[optB88-vdW] TaMoS2Se2 in P3m1: DOS near E_F (about ±0.4 eV) = 0.363 states/eV per atom
[v2-sregTM] A15 Ta3Sn: DOS near E_F (about ±0.4 eV) = 0.979 states/eV per atom
[HSE06] HfZrAsP in P6_3mc, chlorine on the phosphorus site, 1/8 substitution: DOS near E_F (about ±0.4 eV) = 0.258 states/eV per atom
[r2SCAN+SOC] Sc5SiTe5 in P-1: DOS near E_F (about ±0.4 eV) = 0.307 states/eV per atom
[MS-PBEl] Ta2Mo3 in R-3m, neutral molybdenum vacancy (next to 4 Mo and 4 Ta), 35 atoms/cell: DOS near E_F (about ±0.4 eV) = 0.615 states/eV per atom
[HSE12] Sc4SbTe3 in Cmmm: DOS near E_F (about ±0.4 eV) = 0.492 states/eV per atom
[HSE06] ZrV4W in F-43m, neutral antisite zirconium on the tungsten sublattice, 24 atoms/cell: DOS near E_F (about ±0.4 eV) = 0.995 states/eV per atom
[MS1] NiAl3 in Pnma, platinum on the nickel site, 1/8 substitution: DOS near E_F (about ±0.4 eV) = 0.279 states/eV per atom
[HSE06] ZrTiGe in I4/mmm, hafnium on the titanium site, 1/10 substitution: DOS near E_F (about ±0.4 eV) = 0.718 states/eV per atom
[PBEsol] MoPd6Zn in P4/mmm: DOS near E_F (about ±0.4 eV) = 0.630 states/eV per atom
[PBEsol] PtZn3 in Pmmn, gold on the platinum site, 1/8 substitution: DOS near E_F (about ±0.4 eV) = 0.271 states/eV per atom
[HISS] C15 LaRh2 in Fd-3m, Au substituting for Rh, 1 in 16 (remark: doubtful: the average over energy may be far from the value at the Fermi level itself, and can even change the other way): DOS near E_F (about ±0.4 eV) = 0.413 states/eV per atom
[r2SCAN] Pt5SnP in P4/mmm: DOS near E_F (about ±0.4 eV) = 0.349 states/eV per atom
[r2SCAN+SOC] Zr3Ta3Al2C4 in P3m1, tin on the aluminum site (next to 6 Al, 3 Ta and 3 Zr), 1/6 substitution: DOS near E_F (about ±0.4 eV) = 0.293 states/eV per atom
[PBEsol] Y2Sc4As3Te3 in P-1: DOS near E_F (about ±0.4 eV) = 0.434 states/eV per atom, ΔE_mix vs. R-3m Sc2AsTe and R-3m Y2AsTe = 14.36 meV/atom
[r2SCAN+rVV10] MoIr3 in P63/mmc, In substituting for Mo, 25% In: DOS near E_F (about ±0.4 eV) = 0.513 states/eV per atom
[HSE06] MgZr4InC2 in P-6m2, neutral In vacancy, 32-atom cell: DOS near E_F (about ±0.4 eV) = 0.443 states/eV per atom
[r2SCAN+SOC] MgZr4Cu in P4/mmm: DOS near E_F (about ±0.4 eV) = 0.779 states/eV per atom
[r2SCAN] Mn3Ir in Pm-3m: DOS near E_F (about ±0.4 eV) = 0.850 states/eV per atom, spin polarization near the Fermi level = -24.30 %, largest local spin magnetic moment μ_spin = 4.070 Bohr magnetons [observed: ordered moment 2.6 μB (L12 (AuCu3 type), for Mn)]
[r2SCAN] Ti2MnRh2CuGa2 in P-4m2, neutral copper vacancy, 32 atoms/cell: DOS near E_F (about ±0.4 eV) = 0.399 states/eV per atom
[r2SCAN] Y5Ir2Pb in Fmmm, titanium on the yttrium site (3-fold site), 1/20 substitution: DOS near E_F (about ±0.4 eV) = 0.904 states/eV per atom
[PBEsol] RuRh3Co2Al6 in P4/mmm, neutral Ru vacancy, 48-atom cell: DOS near E_F (about ±0.4 eV) = 0.321 states/eV per atom, spin polarization near the Fermi level = 7.98 %, M_tot per cell = 1.659 Bohr magnetons, largest local spin magnetic moment μ_spin = 0.263 Bohr magnetons
[mBEEF] NbRh in P4/mmm, lead on the niobium site, 1/16 substitution: DOS near E_F (about ±0.4 eV) = 0.784 states/eV per atom
[r2SCAN+rVV10] VHf2Se6 in P-31m (remark: doubtful): DOS near E_F (about ±0.4 eV) = 0.367 states/eV per atom
[PBEsol] Nb10C7 in C2/m: DOS near E_F (about ±0.4 eV) = 0.441 states/eV per atom
[LDA] Hf2TiGe2 in P4/mbm: DOS near E_F (about ±0.4 eV) = 0.796 states/eV per atom
[r2SCAN+SOC] VNi2Si3 in P-4m2, molybdenum on the vanadium site, 1/4 substitution: DOS near E_F (about ±0.4 eV) = 0.588 states/eV per atom
[r2SCAN] NiSi in Pmmn, Ga substituting for Ni, 1 in 16: DOS near E_F (about ±0.4 eV) = 0.336 states/eV per atom
[HSE06] Zr2Pd9Al in P4/mmm, hafnium on the zirconium site, 1/4 substitution: DOS near E_F (about ±0.4 eV) = 0.169 states/eV per atom
[N12] Ti2MoCu in Fm-3m, neutral antisite molybdenum on the titanium sublattice, 32 atoms/cell: DOS near E_F (about ±0.4 eV) = 0.874 states/eV per atom
[PBEsol] PbO2 in Pnma, S substituting for O (4-fold site), 12.5% S (remark: doubtful: the average over energy may be far from the value at the Fermi level itself, and can even change the other way): DOS near E_F (about ±0.4 eV) = 0.160 states/eV per atom
[mBEEF] CaMgZn2Al2 in P-3m1, Ga substituting for Zn, 1 in 12: DOS near E_F (about ±0.4 eV) = 0.359 states/eV per atom